Simulation summary

Within r2SCAN ΔSCF on r2SCAN+rVV10 geometries, an O atom (in HO2; bonded to H and O) of reacted O2 (turned into HO2 (with H from the slab, on C)) on (000-1)-oriented 4H-SiC with all top-layer C atoms capped 1:1 by H (adsorbate coverage of 1.02 per nm²) (remark: not checked against measurements; other products may be lower; less sure, as electrons probably drifted into a level that the hole pulls down) is found to have an O 1s binding energy shift relative to O bonded to 2 H in gas-phase H<sub>2</sub>O of -3.88 eV and a screening term in ΔE<sub>B</sub>(O 1s) relative to O bound to 2 H in H<sub>2</sub>O(g) of -4.50 eV.

Within HISS, interstitial O near the interface of amorphous Al2O3 on amorphous InGaZnO4 (3.0 Å into the amorphous InGaZnO4 from interface 2, bonded to 1 In + 1 O + 1 Zn at charge 0, bonded to 1 Al + 2 In + 1 Zn at charge -2) (remark: one site in one model; includes a wider rearrangement of the stack; not converged with the cell's size; its depth differs with its charge; the same calculation in HSE06 missed its lab check) is found to have a Hubbard U of the defect level, U_eff, with q = -1 as the middle charge state of -1.11 eV.

La,H-codoped monoclinic Hf<sub>0.5</sub>Zr<sub>0.5</sub>O<sub>2</sub> (P21/c) with La on 6.25% of cation sites and H on 3.12% of anion sites (fully relaxed Hf<sub>15</sub>Zr<sub>15</sub>La<sub>2</sub>O<sub>62</sub>H<sub>2</sub> supercell, one special quasi-random structure) was studied in LDA (remark: not checked against measurements), where its total energy relative to the ferroelectric orthorhombic phase (Pca21) equals -14.9 meV per formula unit.

An O atom (bonded to 2 Ga and 1 Zn; 3.44 Å from the defect) at interstitial H (charge +1; as a hydroxyl; nearest metals Ga at 2.3 Å, Ga at 2.6 Å, Ga at 2.7 Å, Ga at 3.1 Å and Ga at 3.3 Å) in a-Ga-Zn-O (cation ratio Ga:Zn = 2:1) was studied in r2SCAN (remark: not checked against measurements; a learned potential made the glass; includes a lasting rearrangement of the glass; without the cell's charged background, about 0.2 eV higher per unit of positive charge; with the core hole its sign may differ), where its O 1s BE shift (initial state only) vs. mean O BE of the defect-free film equals 0.28 eV and its O 1s binding energy shift in the initial-state approximation, relative to the same atom without the defect equals 0.08 eV.

Pd diffusing interstitially in hexagonal lanthanum oxide (P-3m1) (path: the lowest for long-range travel within one plane, charge 0) was studied in HSE06 (remark: a rival form or path lies close; not checked against measurements), where its ΔP<sub>min</sub>, lowest principal value of the transition-state elastic dipole tensor less the orientational average of the ground-state one (P > 0 for expansion) equals -4.4 eV, its middle eigenvalue of ΔP = P<sub>saddle</sub> − ⟨P<sub>ground</sub> state⟩, with ⟨ ⟩ the average over orientations (positive for lattice expansion) equals -4.3 eV and its maximum eigenvalue of the elastic dipole difference P<sub>saddle</sub> − ⟨P<sub>gs</sub>⟩, with ⟨ ⟩ the average over orientations (positive = expansive) equals -0.6 eV.

An In atom (bonded to 5 O at 2.05 to 2.23 Å) in a-In-Ga-O (cation ratio In:Ga = 2:1) (defect-free quenched configuration #3) was studied in r2SCAN (remark: such values missed their lab check, which had only other elements; a learned potential made the glass), where its C_Q(¹¹⁵In) equals 104 MHz and its quadrupolar asymmetry parameter η<sub>Q</sub> equals 0.56.

Within r2SCAN, the recoil ejection of Br from the surface of clean Si(100)-p(2×2) buckled-dimer surface after addition of 3.4 Br atoms per nm² (outermost Br atom with 1 Br-Si bond to the surface, recoil along the outward surface normal, 1.18 nm² cell, 0 K) is found to have a Br–Si bond length to the surface before the recoil of 2.23 Å and an atoms-in-molecules (AIM) charge on the kicked Br before the impulse of -0.66 e.

Fe diffusing by the vacancy mechanism in ditungsten carbide (W<sub>2</sub>C) (P-31m) (replacing tungsten, with a tungsten-site vacancy as its partner) was studied in optB86b-vdW on r2SCAN geometries (remark: not checked against measurements; activation energies built on it missed their lab check), where its activation energy for migration in the [001] direction equals 2.63 eV, its upper bound on the migration barrier for three-dimensional diffusion equals 2.67 eV and its highest saddle-point energy for solute jumps, relative to the most stable solute–vacancy pair equals 1.73 eV.

Within HSE06 ΔSCF on r2SCAN geometries, a Ga atom (with a share of the trapped electrons; neighbours O at 1.94, 1.97, 2.01 and 2.04 Å; nearest metal Ga at 2.52 Å; 1.43 Å from the defect) at an O vacancy (charge 0; the missing O was bonded to 3 Ga; nearest metals Ga at 1.4 Å, Ga at 1.7 Å, Ga at 2.3 Å, Ga at 3.3 Å and Ga at 3.4 Å) in Ga<sub>2</sub>O<sub>3</sub> (amorphous) (remark: not checked against measurements; a learned potential made the glass; includes a lasting rearrangement of the glass) is found to have a XPS chemical shift ΔE<sub>b</sub> of the Ga 2p level relative to its mean in the defect-free film of -0.86 eV.

Within optB86b-vdW on r2SCAN geometries, Y diffusing by the vacancy mechanism in niobium diboride (NbB<sub>2</sub>) (P6/mmm) (replacing niobium, with a niobium-site vacancy as its partner) (remark: the same calculation in r2SCAN missed its lab check) is found to have an extrinsic diffusion activation energy (fixed vacancy concentration) of 5.95 eV.

Within r2SCAN+rVV10//rev-vdW-DF2, Sc(MeCp)3 adsorbed on Sc/Si-terminated ScSi(010) (axes c < a < b) (remark: the same calculation in rev-vdW-DF2 missed its lab check on binding energies; an adsorbed state has a lower form, perhaps behind a barrier) is found to have a harmonic free energy of adsorption at 10 Pa and 200 °C of -0.48 eV, a harmonic free energy of adsorption at 10 Pa and 300 °C of -0.15 eV and a harmonic free energy of adsorption at 10 Pa and 400 °C of 0.18 eV.

Within HSE06, Ge replacing Si next to P replacing Si (GeSi–PSi) in beta-silicon nitride (total spin moment of 0 μB in the +1 charge state and 1 μB in the 0 charge state) (remark: one charge is never the lowest (negative U)) is found to have a configuration-coordinate difference ΔQ between the q = +1 and q = 0 equilibrium geometries of 2.49 amu^½ Å and a maximum ionic displacement between the +1 and 0 charge states of 0.22 Å.